First-principles data

r²SCAN run on Cu4KSe3 (P4/mmm) finished: r2SCAN product λ⟨ω²⟩ of EPC constant and mean square phonon frequency = 35 meV², r2SCAN logarithmically averaged phonon energy ħω_log = 6.9 meV